Task: estimate the harmonic transition-state theory on optB88-vdW//rev-vdW-DF2 result for the reaction Ru(C2H5)Cp(CO)2* + O* → Ru(C2H5)Cp(CO)* + CO2* on Ru(10-15) (remark: the same calculation in rev-vdW-DF2 missed its lab check on barriers; a lower path, on which other bonds change too, may exist; a much lower path may exist).
Answer: log10 of the forward rate constant in s⁻¹ (200 °C, per site at unit coverages) -9.4, log10 of the forward rate constant in s⁻¹ (300 °C, per site at unit coverages) -5.4, log10 of the forward rate constant in s⁻¹ (400 °C, per site at unit coverages) -2.6 and log10 of the backward rate constant in s⁻¹ (300 °C, per site at unit coverages) -11.9

Task: estimate the harmonic transition-state theory on RPBE//rev-vdW-DF2 result for the reaction Mo(CH2CHCH2)(Cp)* → Mo(CH2CHCH2)* + (Cp)* on Mo(110) (remark: close to its periodic image, so may depend on the cell's size; DFT didn't follow the whole path).
Answer: log10 of the forward rate constant in s⁻¹ (200 °C) -1.7, log10 of the forward rate constant in s⁻¹ (300 °C) 0.8, log10 of the forward rate constant in s⁻¹ (400 °C) 2.5 and log10 of the backward rate constant in s⁻¹ (300 °C, per site at unit coverages) 2.1

Q: What does harmonic transition-state theory on rev-vdW-DF2 give for the reaction CCHCHC(C)CHC* → CCHCHCCHC* + C* on Rh(111) (remark: this method missed its lab check on barriers; the saddle has no imaginary mode on a rigid slab; the barrier may be too low, as DFT didn't follow the whole path)?
A: The log10 of the forward rate constant in s⁻¹ (200 °C) is 0.7, the log10 of the forward rate constant in s⁻¹ (300 °C) is 2.9, the log10 of the forward rate constant in s⁻¹ (400 °C) is 4.4 and the log10 of the backward rate constant in s⁻¹ (300 °C, per site at unit coverages) is 4.1.